the product complex of the gas-phase ligand exchange MoOF4 + Al(CH3)3 → MoO(CH3)F3 + Al(CH3)2F, singlet; ωB97X-V; F-Al distance (additional bond between the two reactants) 1.86 Å; F-Al Mayer bond order (additional bond between the two reactants) 0.51; total Hirshfeld charge on the first reactant's atoms -0.07 e
product complex of the gas-phase ligand exchange MoF6 + Al(N(CH3)2)3 → Mo(N(CH3)2)F5 + Al(N(CH3)2)2F, S = 0; ωB97X-V; F-Al distance (additional bond between the two reactants) 1.90 Å; F-Al Mayer bond order (additional bond between the two reactants) 0.42; total Hirshfeld charge on the first reactant's atoms -0.25 e